First-principles data

Formula	Symmetry	Method	Remark	ΔE (vs. I4/mcm phase) [meV per atom]
cubic CoGe<sub>2</sub>	Fm-3m	BLYP	doubtful: it includes the strain energy of another functional's geometry	-92.35